First-principles data

| Crystal | Method | Specific resistance [fΩ m²] |
|---|---|---|
| Cu Σ9(221) GB with interstitial S at site 1 | LDA (CP2K, on a learned potential's structure) | 0.703 |
| Ir Σ19(331) GB with F_Ir at the loose site | LDA (CP2K, on a learned potential's structure, grid ry: 600, mesh ang: 28, transmission mesh ang: 130) | 1.043 |
| (112̄1) grain boundary of Ru interstitially co-doped with S at site 1 and O at site 3 | r2SCAN (our DFT code, on a learned potential's structure, cutoff ev: 500, mesh ang: 28, transmission mesh ang: 130) | 0.971 |
| a Σ3(112) grain boundary in Mo | LDA (SIESTA, unrelaxed, basis: single-ζ polarised, mesh ang: 28, reach ang: 9, transmission mesh ang: 130) | 0.572 |
| Ru(101̄1) GB with O_i at site 1 and O_Ru at the large-volume site | r2SCAN (our DFT code, on a learned potential's structure) | 0.969 |
| Σ3(111) grain boundary in Cu, second form, with C for its roomy atom and its tight atom taken out, in a 5-fold cell | r2SCAN (CP2K, on a learned potential's structure, mesh ang: 28, transmission mesh ang: 130) | 0.452 |
| Σ5 (100) twist boundary in copper with both the loose-site atom and the tight-site atom removed | LDA (SIESTA, on a learned potential's structure, single-ζ, mesh ang: 36, reach ang: 11, transmission mesh ang: 130) | 0.228 |
| a Σ3(111) grain boundary in Cu with O in hole 2, in a 2-fold cell | r2SCAN (our DFT code, on a learned potential's structure, mesh ang: 28, transmission mesh ang: 130) | 1.517 |
| a Σ9(114) grain boundary in Mo, second form, with S in hole 1 | LDA (CP2K, on a learned potential's structure, mesh ang: 28, transmission mesh ang: 130) | 1.188 |
| Ru (101̄1) GB with N_i at site 1 in a 2× cell | r2SCAN (CP2K, on a learned potential's structure, mesh ang: 28, transmission mesh ang: 130) | 0.57 |
| Ru (101̄4) GB containing a vacancy at its loose site | LDA (CP2K, on a learned potential's structure, grid ry: 600, mesh ang: 28, transmission mesh ang: 130) | 0.656 |
| Cu Σ5(210) grain boundary (structure 2) with C at interstitial site 1, O at interstitial sites 2 and 3, and C substituted at the loose site | r2SCAN (CP2K, on a learned potential's structure, mesh ang: 28, transmission mesh ang: 130) | 1.981 |
| Σ5(310) GB in W with interstitial O at site 1 | r2SCAN (CP2K, on a learned potential's structure, mesh ang: 28, transmission mesh ang: 130) | 2.129 |
| Ru (213̄0) grain boundary with substitutional S at the loose site | r2SCAN (CP2K, on a learned potential's structure, mesh ang: 28, transmission mesh ang: 130) | 0.961 |
| a Σ9(221) grain boundary in Co with F for its roomy atom | r2SCAN (our DFT code, mesh ang: 32, transmission mesh ang: 130) | 1.038 |
| Σ5(210) GB in Ir with interstitial B at site 1 | r2SCAN (our DFT code, on a learned potential's structure, cutoff ev: 550, lead ang: 30, mesh ang: 48, transmission mesh ang: 260) | 0.501 |
| Σ11(332) grain boundary in W with B at interstitial site 2, O at interstitial site 3 and Si at the most open substitutional site | LDA (CP2K, on a learned potential's structure, f shell: True) | 1.453 |
| Ru (101̄4) grain boundary (structure 2) with C at interstitial site 2 | LDA (CP2K, unrelaxed, basis: double-ζ polarised, grid ry: 600, mesh ang: 28, reach ang: 12, transmission mesh ang: 130) | 0.425 |
| Σ5(210) GB in Co with interstitial S at site 1 | LDA (SIESTA, relaxed, basis: double-ζ polarised, mesh ang: 32, transmission mesh ang: 130) | 0.924 |
| Mo Σ3(111) with C_i at GB site 1 | r2SCAN (our DFT code, on a learned potential's structure, lead ang: 30, mesh ang: 28, transmission mesh ang: 130) | 1.134 |
| W Σ3(112) with P_i at GB site 2 | r2SCAN (CP2K, on a learned potential's structure, mesh ang: 28, transmission mesh ang: 130) | 1.742 |
| Ru (101̄2) grain boundary with interstitial O at site 1 and substitutional C at the loose site | r2SCAN (our DFT code, on a learned potential's structure) | 1.144 |
| Ru (112̄3) grain boundary with interstitial S at sites 1 and 2, a vacancy at the loose site and substitutional C at the tight site | r2SCAN (CP2K, on a learned potential's structure) | 0.991 |
| second variant of the Σ7(123) boundary in iridium with silicon occupying interstice 3 | LDA (CP2K, on a learned potential's structure, grid ry: 600, mesh ang: 28, transmission mesh ang: 130) | 0.753 |
| Σ7(123) molybdenum grain boundary with co-segregated interstitial oxygen (site 1) and interstitial carbon (site 3) | LDA (CP2K, on a learned potential's structure, grid ry: 600, mesh ang: 28, transmission mesh ang: 130) | 1.580 |
| Si-doped Rh Σ13(134) GB (interstitial site 1) | r2SCAN (our DFT code, on a learned potential's structure, lead ang: 30, mesh ang: 28, transmission mesh ang: 130) | 0.503 |
| Ru (101̄1) GB with B_i at site 1 in a 2× cell | r2SCAN (CP2K, on a learned potential's structure, mesh ang: 28, transmission mesh ang: 130) | 0.538 |
| Σ13(320) grain boundary in rhodium with oxygen replacing the host atom at the compressed site | r2SCAN (CP2K, on a learned potential's structure, mesh ang: 28, transmission mesh ang: 130) | 0.359 |
| (112̄1) GB in Ru with interstitial O at site 1 and with C and S substituting for Ru at the expanded and compressed sites, respectively | r2SCAN (our DFT code, on a learned potential's structure) | 1.241 |
| P-doped Rh Σ13(134) GB (interstitial site 1) | r2SCAN (our DFT code, on a learned potential's structure) | 0.507 |
| Σ5(210) GB in Ir with interstitial N at site 1 | LDA (CP2K, on a learned potential's structure) | 0.996 |
| a Σ11(332) grain boundary in Mo with O for its roomy atom | r2SCAN (our DFT code, on a learned potential's structure, cutoff ev: 520, lead ang: 32, mesh ang: 28, transmission mesh ang: 130) | 0.921 |